Formula & Case & Method & Remark & Theoretical electronic gap of the starting thin slab model, counting surface states [eV] & Energy of the highest occupied state of the initial slab, referenced to vacuum [eV] & Lowest unoccupied level of the slab relative to the vacuum level before reaction [eV] & Theoretical band gap E$_{g}$ of the thin slab after reaction (surface states included, any gas-phase product removed) [eV] & Vacuum-referenced energy of the slab's highest occupied state after reaction and desorption of any volatile product [eV] & Vacuum-referenced energy of the slab's lowest unoccupied state after reaction and desorption of any volatile product [eV] \\
\hline
amorphous SiO$_{2}$ terminated with free OH groups at 1.4 per nm² & etch step (*O)SiF3 + HF(g) + NH3(g) → *OH + NH3(g) + SiF4(g) (HF breaking the last Si-O back bond, with NH3 as the proton's relay; once the site has reacted with 2 HF), Si center with bond distances of 1.56, 1.57 and 1.58 Å to F and 1.59 Å to O before reaction, 1.59 Å bond cleaved, 1.45 nm² simulation cell & HSE06-D3(BJ)//r2SCAN+rVV10 & one patch of a glass that a learned potential made; one site of one small amorphous model; the surface is metastable, as it has a lower form & 6.79 & -8.91 & -2.13 & 6.77 & -8.54 & -1.77 \\